Computed values

largely disordered Pd$_3$Ba/a-HfO$_2$ interface, with 4.5 interfacial O atoms per nm² | r2SCAN with HSE06 band edges (remark: a learned potential made the glass; doubtful) | hole barrier: 3.249 eV
Os3Ir on amorphous SiO2 | r2SCAN with HSE06 band edges (remark: a learned potential made the glass; doubtful) | hole barrier: 4.539 eV